Crystal; Symmetry; Method; Remark; Average bond length from Au to its 2 closest atoms [Å]
SnAuAgSrS4; C2, #5; r2SCAN; doubtful: two programs disagree under PBEsol; 2.324
Au3AgK4C8; Fmmm, #69; HSE06; -; 1.965
HgAuS; C2/m, #12; r2SCAN; doubtful: two programs disagree under PBEsol; 2.310